Calculated properties

Q: What does B2GP-PLYP-D3(BJ)//ωB97X-D3(BJ) give for gaseous GeOF2 (name: difluorooxogermanium) (remark: not checked against measurements; spin-contaminated)?
A: The vertical detachment energy of the anion is 4.06 eV.

Q: What does ωB97M-V//ωB97X-D3(BJ) give for gaseous GeFI2 (name: fluorodiiodogermyl radical)?
A: The I 5p AO contribution to the excess-electron MO (optimized anion) is 55 %, the Ge 4s AO contribution to the excess-electron MO (optimized anion) is 19 %, the Ge 4p AO contribution to the excess-electron MO (optimized anion) is 19 %, the F 2p AO contribution to the excess-electron MO (optimized anion) is 5 % and the r_rms of the extra electron's orbital in the relaxed anion is 2.4 angstrom.

Q: What does DFT-PBEsol give for the bcc Fe Σ11[1-10](113) symmetric tilt GB (remark: the same calculation in r2SCAN missed its lab check)?
A: The grain-boundary energy, γGB is 1.779 J m⁻².

Task: estimate the LAK with a full core hole on r²SCAN geometries result for an O atom (neighbours Zn at 1.87 Å (which has 4 O), Zn at 1.87 Å (3 O), In at 2.05 Å (5 O); 2.54 Å from the defect) at an O vacancy (charge +2; the missing O was bonded to 1 In, 1 Ga and 1 Zn; nearest metals In at 2.1 Å, Zn at 2.2 Å, Ga at 2.4 Å, Zn at 2.9 Å and Zn at 3.0 Å) in amorphous InGaZnO4 (1 eV broadening, energy scale calibrated to ZnO's measured peak) (remark: not checked against measurements; a learned potential made the glass).
Answer: cross section at the 1st of 2 maxima in the O K-edge NEXAFS spectrum 0.92 Mb and oxygen K-edge photoabsorption cross section at peak 2 of 2 0.51 Mb